Crystal  Space group  Functional  Result
C₂H₄Li₂N₂O₆S  P2₁/c  r2SCAN+rVV10 shifted to the HSE06 gap  refractive index n for 589 nm light polarised at 45° to the c axis 1.62; real part of the refractive index for E ∥ b at 589 nm 1.65; refractive index for 589 nm light polarised at an angle of 11° to the a-axis 1.78
CaV2O6  C2/c  r2SCAN shifted to the HSE06 gap  refractive index n for 589 nm light polarised at 12° to the c axis 1.92; refractive index for 589 nm light polarised at an angle of 31° to the a-axis 1.95; real part of the refractive index for E ∥ b at 589 nm 2.00
CeKO₂  R-3m  r2SCAN+U shifted to the HSE06 gap  ordinary-ray index of refraction at a wavelength of 589 nm 1.93; index of refraction along c at a wavelength of 589 nm 1.83
C16H28N2O4  P-1  r2SCAN+rVV10 shifted to the HSE06 gap  refractive index for 589 nm light polarised at an angle of 51° to the a-axis 1.57; refractive index at 589 nm in a direction 37° from the b axis 1.70; refractive index n for 589 nm light polarised at 29° to the c axis 1.74
MgO₆TiW  P-31c  r2SCAN shifted to the HSE06 gap  ordinary-ray index of refraction at a wavelength of 589 nm 2.38; index of refraction along c at a wavelength of 589 nm 2.14
Br₆GaNa₂Tl₃  C2/m  r2SCAN+rVV10 shifted to the HSE06 gap  refractive index for 589 nm light polarised at an angle of 32° to the a-axis 2.22; real part of the refractive index for E ∥ b at 589 nm 2.23; refractive index n for 589 nm light polarised at 16° to the c axis 2.27
CdK₂Si  Cmcm  r2SCAN shifted to the HSE06 gap  refractive index along the a axis at 589 nm 3.41; real part of the refractive index for E ∥ b at 589 nm 4.64; index of refraction along c at a wavelength of 589 nm 4.80
CdNpO₆Pb₂  P2₁/c  r2SCAN shifted to the HSE06 gap  refractive index at 589 nm normal to the ab plane 2.35; real part of the refractive index for E ∥ b at 589 nm 2.40; refractive index along the a axis at 589 nm 2.44
Pu₃Rb₄ScSe₈  R-3m  r2SCAN+rVV10 shifted to the HSE06 gap  ordinary-ray index of refraction at a wavelength of 589 nm 2.80; index of refraction along c at a wavelength of 589 nm 2.26
H₂Ni₃O₁₀RaV₂  R-3m  r2SCAN+U shifted to the HSE06 gap  ordinary-ray index of refraction at a wavelength of 589 nm 2.05; index of refraction along c at a wavelength of 589 nm 2.09
Bi₂NPSr₆  P2₁/c  r2SCAN shifted to the HSE06 gap + spin-orbit coupling  real part of the refractive index for E ∥ b at 589 nm 3.63; refractive index for 589 nm light polarised at an angle of 53° to the a-axis 3.61; refractive index n for 589 nm light polarised at 18° to the c axis 3.64
Ni(UO₂)₂(AsO₄)₂·12H₂O  P-1  r2SCAN+U+rVV10 shifted to the HSE06 gap  refractive index for 589 nm light polarised at an angle of 18° to the a-axis 1.59; refractive index at 589 nm in a direction 17° from the b axis 1.59; refractive index at 589 nm nearly normal to the ab plane 1.67
AgGaSe₃Zn  Cm  r2SCAN+rVV10 shifted to the HSE06 gap  real part of the refractive index for E ∥ b at 589 nm 2.67; refractive index for 589 nm light polarised at an angle of 14° to the a-axis 2.90; refractive index n for 589 nm light polarised at 12° to the c axis 2.98
C₁₂H₁₆Br₂N₄NiO₄  P2₁/c  r2SCAN+rVV10 shifted to the HSE06 gap  refractive index n for 589 nm light polarised at 13° to the c axis 1.57; real part of the refractive index for E ∥ b at 589 nm 1.85; refractive index for 589 nm light polarised at an angle of 34° to the a-axis 1.86
Ag₃BiS₆Y₂  C2/m  r2SCAN shifted to the HSE06 gap + spin-orbit coupling  refractive index for 589 nm light polarised at an angle of 8° to the a-axis 3.57; refractive index at 589 nm nearly normal to the ab plane 4.02; real part of the refractive index for E ∥ b at 589 nm 4.18
ClH₂NdO₂  P2₁/m  r2SCAN shifted to the HSE06 gap  refractive index n for 589 nm light polarised nearly normal to the b–c plane 1.82; real part of the refractive index for E ∥ b at 589 nm 1.84; refractive index n for 589 nm light polarised at 3° to the c axis 1.84
ZnPt(NH₃)₄(C₂O₄)₂·4H₂O  Immm  r2SCAN+rVV10 shifted to the HSE06 gap  refractive index along the a axis at 589 nm 1.53; real part of the refractive index for E ∥ b at 589 nm 1.59; index of refraction along c at a wavelength of 589 nm 1.71
B₂BaNbO₆  R-3  r2SCAN shifted to the HSE06 gap  ordinary-ray index of refraction at a wavelength of 589 nm 2.57; index of refraction along c at a wavelength of 589 nm 1.85
Br₃Hg₂I  Pmm2  r2SCAN+rVV10 shifted to the HSE06 gap  refractive index along the a axis at 589 nm 2.36; real part of the refractive index for E ∥ b at 589 nm 2.53; index of refraction along c at a wavelength of 589 nm 2.40
As₂O₈RbTa  C2/m  r2SCAN shifted to the HSE06 gap  real part of the refractive index for E ∥ b at 589 nm 1.73; refractive index along the a axis at 589 nm 1.74; refractive index at 589 nm normal to the ab plane 1.77
C₂₄H₂₀Cl₂O₂  P-1  r2SCAN+rVV10 shifted to the HSE06 gap  refractive index at 589 nm in a direction 31° from the b axis 1.69; refractive index for 589 nm light polarised at an angle of 35° to the a-axis 1.90; refractive index n for 589 nm light polarised at 16° to the c axis 2.03
H₂O₃PTl  Pna2₁  r2SCAN shifted to the HSE06 gap  refractive index along the a axis at 589 nm 1.78; real part of the refractive index for E ∥ b at 589 nm 1.80; index of refraction along c at a wavelength of 589 nm 1.78
C₄H₄O₄N₂  P2₁/c  r2SCAN+rVV10 shifted to the HSE06 gap  refractive index for 589 nm light polarised at an angle of 30° to the a-axis 1.55; real part of the refractive index for E ∥ b at 589 nm 1.99; refractive index n for 589 nm light polarised at 41° to the c axis 2.87
Cs₃HoS₆Y₂  C2/m  r2SCAN+rVV10 shifted to the HSE06 gap  refractive index at 589 nm normal to the ab plane 2.22; refractive index along the a axis at 589 nm 2.28; real part of the refractive index for E ∥ b at 589 nm 2.28